First-principles data

Sr<sub>4</sub>PbSe<sub>5</sub> (strontium lead selenide) (#87) by r2SCAN+rVV10 → volume 30 A^3/atom
Ca<sub>3</sub>PtSn<sub>3</sub>Ge<sub>2</sub> (calcium platinum tin germanide) (#189) by r2SCAN → volume 24 A^3/atom